Compound & Symmetry & Case & Theory & Remark & Result \\
\hline
vanadia & C2/m, monoclinic & p-type carriers & HSE06 with spin–orbit coupling & - & Seebeck coefficient at 600 K (doping 1e+18 per cm³) 816 μV/K; Seebeck coefficient at 600 K (doping 1e+19 per cm³) 618 μV/K; Seebeck coefficient at 600 K (doping 1e+20 per cm³) 420 μV/K; Seebeck coefficient at 600 K (doping 1e+21 per cm³) 223 μV/K \\
antiperovskite Ca3SnO & - & conduction electrons & HSE06 with spin–orbit coupling & - & Seebeck coefficient at 600 K (doping 1e+18 per cm³) -160 μV/K; Seebeck coefficient at 600 K (doping 1e+19 per cm³) -226 μV/K; Seebeck coefficient at 600 K (doping 1e+20 per cm³) -94 μV/K \\
SrHfO3 & R-3c & electrons & r2SCAN with spin–orbit coupling & - & Seebeck coefficient at 600 K (doping 1e+18 per cm³) -601 μV/K; Seebeck coefficient at 600 K (doping 1e+19 per cm³) -405 μV/K; Seebeck coefficient at 600 K (doping 1e+20 per cm³) -224 μV/K; Seebeck coefficient at 600 K (doping 1e+21 per cm³) -94 μV/K \\
Sr4N2S & Cmcm & holes & r2SCAN with spin–orbit coupling & The undoped crystal's own electrons and holes change the coefficient by 10 μV/K or more up to 10¹⁹ per cm³ at 900 K, and the second set's often at heavier doping and lower temperature too. Those values, of which some even have their sign reversed, hang on the gap, and on giving electrons and holes the same relaxation time. r2SCAN usually makes a gap too narrow. HSE06 gives these bands a gap of 1.32 eV & Seebeck coefficient at 600 K (doping 1e+18 per cm³) 665 μV/K; Seebeck coefficient at 600 K (doping 1e+19 per cm³) 469 μV/K; Seebeck coefficient at 600 K (doping 1e+20 per cm³) 276 μV/K; Seebeck coefficient at 600 K (doping 1e+21 per cm³) 119 μV/K \\
Y2GeO4(CO3) & P-1 & holes & r2SCAN with spin–orbit coupling & The holes are so heavy that they may hop rather than move in bands, which the calculation assumes & Seebeck coefficient at 600 K (doping 1e+18 per cm³) 778 μV/K; Seebeck coefficient at 600 K (doping 1e+19 per cm³) 580 μV/K; Seebeck coefficient at 600 K (doping 1e+20 per cm³) 381 μV/K; Seebeck coefficient at 600 K (doping 1e+21 per cm³) 176 μV/K \\
SmAuSn & P63mc & holes & HSE & - & Seebeck coefficient at 600 K (doping 1e+18 per cm³) -18 μV/K; Seebeck coefficient at 600 K (doping 1e+19 per cm³) -17 μV/K; Seebeck coefficient at 600 K (doping 1e+20 per cm³) -8 μV/K \\
NdPdAs & P6_3/mmc, hexagonal & conduction electrons & r2SCAN with spin–orbit coupling & The undoped crystal's own electrons and holes change the coefficient by 10 μV/K or more up to 10²¹ per cm³ at 300 K, up to 10²¹ at 600 K and up to 10²¹ at 900 K, and the second set's often at heavier doping and lower temperature too. Those values hang on the overlap, and on giving electrons and holes the same relaxation time. r2SCAN can close a real gap. In the DFT code and without spin-orbit coupling, HSE06 gives these bands no gap & Seebeck coefficient at 600 K (doping 1e+18 per cm³) -13 μV/K; Seebeck coefficient at 600 K (doping 1e+19 per cm³) -13 μV/K; Seebeck coefficient at 600 K (doping 1e+20 per cm³) -15 μV/K; Seebeck coefficient at 600 K (doping 1e+21 per cm³) -33 μV/K \\
Sr4Bi6O19 & I23, cubic & conduction electrons & r2SCAN with spin–orbit coupling & The undoped crystal's own electrons and holes change the coefficient by 10 μV/K or more up to 10¹⁹ per cm³ at 900 K, and the second set's often at heavier doping and lower temperature too. Those values hang on the gap, and on giving electrons and holes the same relaxation time. r2SCAN usually makes a gap too narrow. HSE06 gives these bands a gap of 1.57 eV & Seebeck coefficient at 600 K (doping 1e+18 per cm³) -456 μV/K; Seebeck coefficient at 600 K (doping 1e+19 per cm³) -268 μV/K; Seebeck coefficient at 600 K (doping 1e+20 per cm³) -104 μV/K \\